compound & symmetry & case & method & result \\
\hline
ordered Hf$_{0.25}$Zr$_{0.75}$O$_2$ & I-42m, no. 121 & uniaxially strained by +1% along [110] & GGA-PBEsol & lattice parameter along the a axis 5.073 angstrom; cell length c 10.33 angstrom; D$_{calc}$ 7.248 g/cm^3; average distance from each atom to its closest neighbor 2.071 angstrom; shortest O nearest-neighbour distance 2.065 angstrom; longest O bond length in the first coordination shell 2.084 angstrom \\
NbGaC$_2$ & P6$_3$mc, no. 186 & - & GGA-PBEsol & computed band-gap energy 0.21 eV \\
Ta$_3$Ti$_3$C$_4$Si$_2$ & P3m1, no. 156 & +3% biaxial strain parallel to (10-10) & GGA-PBEsol & cell length c 18.21 angstrom; D$_{calc}$ 8.664 g/cm^3; average distance from each atom to its closest neighbor 2.230 angstrom; shortest Ta nearest-neighbour distance 2.146 angstrom; longest Ta bond length in the first coordination shell 2.250 angstrom; relative change in the (10-10) interplanar spacing -2.519 % \\
GeSb$_2$SeTe$_3$ & - & nanosheet, uniaxial ε = -0.5% along the shortest lattice translation & GLLB-SC & conduction-band effective mass 0.12 m0 \\